amorphous InGaZnO₄ (a-InGaZnO₄), 12 non-hydroxyl O atoms (those within 4 Å of the defect) at interstitial H (charge -1; as a hydroxyl; nearest metals Zn at 2.4 Å, Ga at 2.7 Å, In at 2.8 Å, In at 2.9 Å and Zn at 3.3 Å) by r2SCAN (remark: not checked against measurements; a learned potential made the glass; metals trap two of the electrons, and in HSE06 such forms are almost never as stable as charge +1; includes a lasting rearrangement of the glass; without the cell's charged background, about 0.2 eV higher per unit of positive charge) → average initial-state O 1s core-level binding energy shift relative to the same atoms in the defect-free structure 0.06 eV